First-principles data

Task: estimate the transition-state theory on r²SCAN+rVV10 (no better than guessing on published processes) result for the initial uptake of HfCl4 after the inhibitor butylphosphonic acid (100 Pa; a layer with a one-molecule gap in each cell wherever it stays) on bare Cu(111) as against amorphous Al2O3 with 7.2 × 10¹⁴ OH/cm² (p_precursor = 10 Pa) (remark: this method missed its lab check on sticking probabilities; first steps on ideal surfaces, not a film's selectivity; one patch of a glass that a learned potential made; the slab has a lower form; this approach missed its lab check on selectivity; uptake on Cu(111) is rough).
Answer: log10[uptake rate on Cu(111) / uptake rate on Al2O3] at 150 °C -7.7